First-principles data

MoBaO3 (C222_1, #20) | r2SCAN+U | mean Bader basin volume (Ba) 22.6 Å³ | mean Bader basin volume (Mo) 10.2 Å³ | mean Bader basin volume (O) 13.1 Å³
Os2ThB2 (Fddd, #70) | r²SCAN | mean Bader basin volume (Th) 21.0 Å³ | mean Bader basin volume (Os) 18.7 Å³ | mean Bader basin volume (B) 8.7 Å³
RuHg3F6 (P-31m, #162) | r²SCAN | mean Bader basin volume (Hg) 22.8 Å³ | mean Bader basin volume (Ru) 9.4 Å³ | mean Bader basin volume (F) 14.4 Å³
MnCu3Se2S2 (C2, #5) | r²SCAN | mean Bader basin volume (Cu) 13.6 Å³ | mean Bader basin volume (Mn) 12.8 Å³ | mean Bader basin volume (Se) 27.0 Å³ | mean Bader basin volume (S) 23.6 Å³